Calculated properties

With r²SCAN+D4, we obtain for Cl2O4 (dichlorine tetroxide) (space group P21) a cell volume per atom of 17.3 Å^3/atom.